clean TiN(100), reaction Ru(tmm)(CO)3 → Ru(tmm)(CO)2* + CO* (Ru(tmm)(CO)3 = tricarbonyl(trimethylenemethane)ruthenium) at a full inhibitor layer of CF3C2H4SH (bound by CF3C2H4SH → C3H4SF3* + ½ H2; 5.6 per nm²), less one molecule per cell,, in-plane cell area 1.78 nm², pressure of the gas 10 Pa
functional: transition-state theory on rev-vdW-DF2//r²SCAN+rVV10
remark: not checked against measurements; a structure isn't fully relaxed; from a constrained structure, not a true saddle; its electronic state is in doubt; with estimated vibrations
Ea(from adsorbed state, 250 °C) in the Arrhenius rate law: 3.29 eV
log k (base 10, k in s⁻¹) for the surface reaction from the adsorbed state at 250 °C: -20.4

amorphous SiO₂ surface bearing 4.1 OH groups per nm², reaction AlH3(NMe3) → AlH3* + NMe3 (AlH3(NMe3) = trihydrido(trimethylamine)aluminium) at a full inhibitor layer of (dimethylamino)trimethylsilane (bound by SiMe3(NMe2) + H* → SiC3H9* + C2H7N; 2.8 per nm²), in-plane cell area 1.45 nm², pressure of the gas 10 Pa
functional: transition-state theory on HSE06-D3(BJ)//r²SCAN+rVV10
remark: not checked against measurements; from a constrained structure, not a true saddle; one patch of a glass that a learned potential made; the products lie above the transition state; the slab has a lower form; with estimated vibrations
Ea(from adsorbed state, 250 °C) in the Arrhenius rate law: 0.55 eV
log k (base 10, k in s⁻¹) for the surface reaction from the adsorbed state at 250 °C: 7.5
decadic logarithm of the reaction probability per incident molecule at 250 °C: -6.1

bare W(110) surface, reaction MoO2Cl2 → MoO2Cl2* (between the inhibitors) at a full inhibitor layer of butanethiol (bound by BuSH → C4H9S* + ½ H2; 6.1 per nm²), less one molecule per cell,, in-plane cell area 1.48 nm², pressure of the gas 10 Pa
functional: transition-state theory on optB88-vdW//r²SCAN+rVV10
remark: not checked against measurements; from a constrained structure, not a true saddle; the adsorbed precursor is ionized, so this holds only at about one per cell; the inhibitors move aside, over an unknown barrier; the reference layer relaxed to a lower form; the top may be a constrained point on the way into the layer; with estimated vibrations
Ea(from adsorbed state, 400 °C) in the Arrhenius rate law: 0.33 eV
log k (base 10, k in s⁻¹) for the surface reaction from the adsorbed state at 400 °C: 9.7

amorphous Al2O3 with 7.2 OH per nm², carrying the product of O-H* + Ru(acac)2(CO)2 → O-Ru(acac)(CO)2* + Hacac, reaction Ru(acac)(CO)2* + H2 → RuH(CO)2* + Hacac, in-plane cell area 2.22 nm², pressure of the gas 10 Pa
functional: transition-state theory on r²SCAN+rVV10
remark: not checked against measurements; one patch of a glass that a learned potential made; the slab has a lower form
Ea(from adsorbed state, 250 °C) in the Arrhenius rate law: 0.93 eV
log10(ν / s⁻¹) of the reaction out of the adsorbed state at 250 °C: 12.8
log k (base 10, k in s⁻¹) for the surface reaction from the adsorbed state at 250 °C: 3.9
base-10 logarithm of the reverse rate coefficient in s⁻¹ at 250 °C: 6.1
activation energy from the local Arrhenius slope for gaseous product desorption at 250 °C: 0.88 eV
log10 of the attempt frequency for desorption of the volatile product in s⁻¹ at 250 °C: 18.5

amorphous WO3 with 4.1 OH per nm² (a model of tungsten's native oxide), carrying the product of O-H* + Mo(MeCp)(CO)2(NO) → O-Mo(CO)2(NO)* + MeCpH, reaction Mo(CO)2(NO)* + H2 → Mo(CO)(NO)(H2)* + CO, 1.46 nm² cell, gas at 10 Pa
functional: transition-state theory on r²SCAN+rVV10
remark: not checked against measurements; an approximate top, which may be no true saddle; includes a rearrangement of the surface; one patch of a glass that a learned potential made; the precursor's own reaction is doubtful
Ea(from adsorbed state, 250 °C) in the Arrhenius rate law: 1.50 eV
log10(ν / s⁻¹) of the reaction out of the adsorbed state at 250 °C: 14.4
log k (base 10, k in s⁻¹) for the surface reaction from the adsorbed state at 250 °C: 0.0

Co native oxide surface model: wurtzite CoO(0001), 5.7 OH/nm², all bridging, reaction Mo(C6H6)2 → Mo(C6H6)* + C6H6, in-plane cell area 1.40 nm², pressure of the gas 10 Pa
functional: transition-state theory on r²SCAN+rVV10
remark: this method missed its lab check on sticking probabilities; a lower path may exist
Ea(from adsorbed state, 250 °C) in the Arrhenius rate law: 0.95 eV
log10(ν / s⁻¹) of the reaction out of the adsorbed state at 250 °C: 12.9
log k (base 10, k in s⁻¹) for the surface reaction from the adsorbed state at 250 °C: 3.7
base-10 logarithm of the reverse rate coefficient in s⁻¹ at 250 °C: 6.4

a-MoO₃ surface (4.1 OH nm⁻²) representing the native oxide of molybdenum, reaction Ru(tmm)(CO)3 → Ru(tmm)(CO)2* + CO (Ru(tmm)(CO)3 = tricarbonyl(trimethylenemethane)ruthenium) at a full inhibitor layer of pyridine (bound by pyridine → C5H4N* + H*; 2.0 per nm²), in-plane cell area 1.46 nm², pressure of the gas 10 Pa
functional: transition-state theory on rev-vdW-DF2//r²SCAN+rVV10
remark: not checked against measurements; a structure isn't fully relaxed; its electronic state is in doubt; one patch of a glass that a learned potential made; with estimated vibrations
Ea(from adsorbed state, 250 °C) in the Arrhenius rate law: 1.66 eV
log k (base 10, k in s⁻¹) for the surface reaction from the adsorbed state at 250 °C: -1.9

Mo(110), with half a layer of O in threefold hollows (2×1), reaction [C4H9S]* + Hf(NMe2)4 → NMe2* + [C4H9S]Hf(NMe2)3 (Hf(NMe2)4 = tetrakis(dimethylamido)hafnium) at a full inhibitor layer of butanethiol (bound by BuSH → C4H9S* + ½ H2; 5.0 per nm²), 1.82 nm² cell, gas at 10 Pa
functional: transition-state theory on r²SCAN+rVV10
remark: not checked against measurements; from a constrained structure, not a true saddle; with estimated vibrations
Ea(from adsorbed state, 250 °C) in the Arrhenius rate law: 3.74 eV
log10(ν / s⁻¹) of the reaction out of the adsorbed state at 250 °C: 7.8
log k (base 10, k in s⁻¹) for the surface reaction from the adsorbed state at 250 °C: -28.2
decadic logarithm of the reaction probability per incident molecule at 250 °C: -41.5

Si(100)-(2×1), with one NH2 and one H on each dimer, and every NH2 on the same side of the row, reaction Si-H* + MoCl5 → Si-Cl* + MoHCl4 at a full inhibitor layer of butanethiol (bound by BuSH + NH2* → C4H9S* + NH3; 3.4 per nm²), less one molecule per cell,, 1.18 nm² cell, gas at 10 Pa
functional: transition-state theory on r²SCAN+rVV10
remark: not checked against measurements; an electron may have moved between the precursor and the surface; with estimated vibrations
Ea(from adsorbed state, 400 °C) in the Arrhenius rate law: 0.94 eV
log10(ν / s⁻¹) of the reaction out of the adsorbed state at 400 °C: 13.4
log k (base 10, k in s⁻¹) for the surface reaction from the adsorbed state at 400 °C: 6.4
base-10 logarithm of the reverse rate coefficient in s⁻¹ at 400 °C: 9.1
decadic logarithm of the reaction probability per incident molecule at 400 °C: -3.5

bare Ru(0001) surface, reaction CH3S* + H2 → MeSH + H* at a full inhibitor layer of methanethiol (bound by MeSH → CH3S* + ½ H2; 6.3 per nm²), in-plane cell area 1.57 nm², pressure of the gas 10 Pa
functional: transition-state theory on rev-vdW-DF2//r²SCAN+rVV10
remark: r2SCAN+rVV10 missed its lab check on layers' densities and losses
Ea(from adsorbed state, 250 °C) in the Arrhenius rate law: 0.69 eV
log k (base 10, k in s⁻¹) for the surface reaction from the adsorbed state at 250 °C: 6.1
base-10 logarithm of the reverse rate coefficient in s⁻¹ at 250 °C: 12.6
activation energy from the local Arrhenius slope for gaseous product desorption at 250 °C: 0.85 eV
log10 k in s⁻¹ for the product desorption step at 250 °C: 9.0
decadic logarithm of the reaction probability per incident molecule at 250 °C: -11.8

a-Si₃N₄ slab terminated by NH₂ (4.3 nm⁻²) and NH (4.3 nm⁻²), reaction N-H* + Y(MeCp)3 → N-Y(MeCp)2* + MeCpH (Y(MeCp)3 = tris(methylcyclopentadienyl)yttrium), in-plane cell area 1.16 nm², pressure of the gas 10 Pa
functional: transition-state theory on HSE06-D3(BJ)//r²SCAN+rVV10
remark: r2SCAN+rVV10 missed its lab check on sticking probabilities; its edge-sharing tetrahedra may be unusually reactive; one patch of a glass that a learned potential made; the reference surface relaxed to a lower form; the slab has a lower form
Ea(from adsorbed state, 250 °C) in the Arrhenius rate law: 1.13 eV
log k (base 10, k in s⁻¹) for the surface reaction from the adsorbed state at 250 °C: 2.2
base-10 logarithm of the reverse rate coefficient in s⁻¹ at 250 °C: 7.0
decadic logarithm of the reaction probability per incident molecule at 250 °C: -2.9

a-TiO₂ (4.1 OH/nm²) bearing O-Ru(C₆H₆)(chd·H)* formed by O-H* + Ru(C₆H₆)(chd) → O-Ru(C₆H₆)(chd·H)*, reaction Ru(C6H6)(chd·H)* + H2 → RuH(C6H6)* + chd·H2, in-plane cell area 1.46 nm², pressure of the gas 10 Pa
functional: transition-state theory on rev-vdW-DF2//r²SCAN+rVV10
remark: not checked against measurements; a lower path may exist; one patch of a glass that a learned potential made
Ea(from adsorbed state, 250 °C) in the Arrhenius rate law: 1.10 eV
log k (base 10, k in s⁻¹) for the surface reaction from the adsorbed state at 250 °C: 2.4
base-10 logarithm of the reverse rate coefficient in s⁻¹ at 250 °C: 9.4
decadic logarithm of the reaction probability per incident molecule at 250 °C: -10.5

bare Co(0001) surface, reaction C6H9* + H2O → hexyne + OH* at a full inhibitor layer of 3-hexyne (bound by hexyne → C6H9* + ½ H2; 3.4 per nm²), in-plane cell area 1.47 nm², pressure of the gas 10 Pa
functional: transition-state theory on optB88-vdW//r²SCAN+rVV10
remark: r2SCAN+rVV10 missed its lab check on layers' densities and losses; a higher saddle may lie on the way
Ea(from adsorbed state, 250 °C) in the Arrhenius rate law: 0.89 eV
log k (base 10, k in s⁻¹) for the surface reaction from the adsorbed state at 250 °C: 1.5
base-10 logarithm of the reverse rate coefficient in s⁻¹ at 250 °C: 4.4
decadic logarithm of the reaction probability per incident molecule at 250 °C: -10.8

GaN(0001) slab in which three of every four top gallium atoms carry OH and the fourth carries H₂O, reaction O-H* + RuO4 → O-RuO3(OH)*, in-plane cell area 1.05 nm², pressure of the gas 10 Pa
functional: transition-state theory on r²SCAN+rVV10
remark: this method missed its lab check on sticking probabilities; a higher saddle may lie on the way; a lower path may exist; other bonds change too; the polar slab has an unscreened field; the slab has a lower form
Ea(from adsorbed state, 250 °C) in the Arrhenius rate law: 0.90 eV
log10(ν / s⁻¹) of the reaction out of the adsorbed state at 250 °C: 10.8
log k (base 10, k in s⁻¹) for the surface reaction from the adsorbed state at 250 °C: 2.0
base-10 logarithm of the reverse rate coefficient in s⁻¹ at 250 °C: 10.6
log10(forward TOF / s⁻¹) at 250 °C, without the back reaction: -5.7

bare cubic TaN(100), distorted, reaction MoOCl4 → MoOCl3* + Cl*, 1.54 nm² cell, gas at 10 Pa
functional: transition-state theory on r²SCAN+rVV10
remark: this method missed its lab check on sticking probabilities; a bond of the adsorbed molecule is much longer than in the gas; a structure isn't fully relaxed; other bonds change too; the ideal slab's distortion is peculiar to this cell
Ea(from adsorbed state, 250 °C) in the Arrhenius rate law: 0.42 eV
log10(ν / s⁻¹) of the reaction out of the adsorbed state at 250 °C: 12.7
log k (base 10, k in s⁻¹) for the surface reaction from the adsorbed state at 250 °C: 8.7

Cu2O(100) with 5.6 bridging OH per nm² (a model of copper's native oxide), carrying the product of O-H* + WCl5 → O-WCl4* + HCl, reaction WCl4* + H2 → WHCl3* + HCl, 1.43 nm² cell, gas at 10 Pa
functional: transition-state theory on optB88-vdW//r²SCAN+rVV10
remark: not checked against measurements
Ea(from adsorbed state, 250 °C) in the Arrhenius rate law: 1.16 eV
log k (base 10, k in s⁻¹) for the surface reaction from the adsorbed state at 250 °C: 2.0
base-10 logarithm of the reverse rate coefficient in s⁻¹ at 250 °C: 9.9
activation energy from the local Arrhenius slope for gaseous product desorption at 250 °C: 0.38 eV
log10 k in s⁻¹ for the product desorption step at 250 °C: 11.2
decadic logarithm of the reaction probability per incident molecule at 250 °C: -13.9

amorphous HfO2 with 6.7 OH per nm², reaction C8H17S* + H2O → OctSH + OH* at a full inhibitor layer of 1-octanethiol (bound by OctSH + OH* → C8H17S* + H2O; 4.2 per nm²), 1.19 nm² cell, gas at 10 Pa
functional: transition-state theory on optB88-vdW//r²SCAN+rVV10
remark: r2SCAN+rVV10 missed its lab check on layers' densities and losses; one patch of a glass that a learned potential made
Ea(from adsorbed state, 250 °C) in the Arrhenius rate law: 0.71 eV
log k (base 10, k in s⁻¹) for the surface reaction from the adsorbed state at 250 °C: 5.8
base-10 logarithm of the reverse rate coefficient in s⁻¹ at 250 °C: 2.4
activation energy from the local Arrhenius slope for gaseous product desorption at 250 °C: 1.97 eV
log10 k in s⁻¹ for the product desorption step at 250 °C: 1.3
decadic logarithm of the reaction probability per incident molecule at 250 °C: -2.7

bare W₂N(001) isostructural with tetragonal β-Mo₂N, reaction Ru(EtCp)2 → C14H17Ru* + H* (by C-H scission, on the surface's metal atoms; Ru(EtCp)2 = bis(ethylcyclopentadienyl)ruthenium), in-plane cell area 1.46 nm², pressure of the gas 10 Pa
functional: transition-state theory on rev-vdW-DF2//r²SCAN+rVV10
remark: this method missed its lab check on sticking probabilities; crowded by its periodic images; its electronic state is in doubt; the adsorbed molecule has a nearly broken bond; the slab has a lower form
Ea(from adsorbed state, 250 °C) in the Arrhenius rate law: 0.14 eV
log k (base 10, k in s⁻¹) for the surface reaction from the adsorbed state at 250 °C: 11.9

AlN(0001), with NH2 on three in four of the top Al atoms and NH3 on the rest, carrying the product of N-H* + Ru(EtCp)(dmpd) → N-Ru(EtCp)* + Hdmpd, reaction Ru(EtCp)* + H2 → RuH* + EtCpH, in-plane cell area 1.00 nm², pressure of the gas 10 Pa
functional: transition-state theory on optB88-vdW//r²SCAN+rVV10
remark: not checked against measurements; a lower path may exist; a structure isn't fully relaxed; the polar slab has an unscreened field; the precursor's own reaction is doubtful; the saddle covers only part of the step; the saddle may be that of another motion
Ea(from adsorbed state, 250 °C) in the Arrhenius rate law: 1.97 eV
log k (base 10, k in s⁻¹) for the surface reaction from the adsorbed state at 250 °C: -7.1
base-10 logarithm of the reverse rate coefficient in s⁻¹ at 250 °C: 7.1
log10(forward TOF / s⁻¹) at 250 °C, without the back reaction: -13.1

(0001) face of 4H-SiC with a single OH on every outermost silicon, reaction Ru(PhEt)(Et-chd) → Ru(PhEt)* + Et-chd (with further changes of bonds; Ru(PhEt)(Et-chd) = (1-ethyl-1,4-cyclohexadiene)(ethylbenzene)ruthenium), in-plane cell area 0.98 nm², pressure of the gas 10 Pa
functional: transition-state theory on rev-vdW-DF2//r²SCAN+rVV10
remark: this method missed its lab check on sticking probabilities; a lower path may exist; crowded by its periodic images; from a constrained structure, not a true saddle; on the hexagonally stacked one of this polytype's two terraces; with estimated vibrations
Ea(from adsorbed state, 250 °C) in the Arrhenius rate law: 2.76 eV
log k (base 10, k in s⁻¹) for the surface reaction from the adsorbed state at 250 °C: -13.7